Computed values

r²SCAN gives gadolinium hafnate in No. 227 a volume of 13.3 Å³/atom.

r²SCAN predicts that CaZnSi3O8 in No. 2 has a bulk modulus of 84 GPa.

r²SCAN predicts that ordered RhIn0.5Ga0.5 in No. 123 has a magnetic moment of 0.00 μB/atom.

GGA-PBEsol predicts that B2 PdCu in No. 221 has a density of 10.86 g/cm³, an energy above competing phases of -11 meV/atom and a states at Fermi level of 0.74 per eV per atom.

HSEsol gives the strontium hafnium vanadium nitride Sr32HfV7N32 in No. 1 (remark: the magnetic order is undecided) a magnetic moment of 0.01 μB/atom.

r2SCAN+rVV10 predicts that AsTeSe in No. 12 has a shear modulus of 13 GPa and a Young's modulus of 34 GPa.

r²SCAN gives a neutral nitrogen vacancy in zirconium tungsten nitride Zr3WN6 in No. 45 (μ_N at the N-rich limit) a formation energy of 2.90 eV.

r²SCAN predicts that a (001)-oriented La7ScTa8O8N16 surface in No. 1 has a surface energy of 1.53 J/m2.

r²SCAN predicts that the (111) surface of lithium titanium cobalt germanide LiTiCoGe in No. 216 (spin-unpolarized) (remark: may be polar) has a surface energy of 1.77 J/m2.

r²SCAN gives Sc2OsSn intermetallic in No. 123 a formation energy of -0.59 eV/atom.

r²SCAN gives the (112) surface of BaZnInPb2 intermetallic in No. 107 (remark: on the In side of (112), O next to Ba, H to Ba and In) a barrier to splitting adsorbed H2O in r2SCAN of 1.14 eV, a barrier to splitting gaseous H2O in r2SCAN of 0.48 eV and a transition-state energy for splitting H2O in r2SCAN of 0.478 eV.

r²SCAN predicts that a (10-10)-oriented ordered Sr0.5Ca0.5P surface in No. 189 has a surface energy of 1.01 J/m2.